DFT results

DFT-PBEsol gives a neutral C vacancy (site 4 of 4) in Nb3Mo3Al2C4 (P3m1) (48-atom cell, from the pure elements) a defect formation energy of 0.05 eV.
DFT-r2SCAN gives neutral hydrogen in an interstitial position in Y$_5$Ge$_3$ (No. 69) (Y-rich environment, 32 atoms per supercell) a defect formation energy of -1.19 eV.
AM05 gives a neutral As vacancy (site 3 of 6) in Ga5BAs6 (Cm) (72-atom cell, from the pure elements) (remark: doubtful: it includes the strain energy of another functional's geometry) a defect formation energy of 2.64 eV.
TM predicts that a neutral missing aluminum atom (site 1 of 2) in GaAl$_3$N$_4$ (No. 115) (32-atom simulation cell, with respect to the elemental phases) (remark: doubtful: it includes the strain energy of another functional's geometry) has a defect formation energy of 8.95 eV.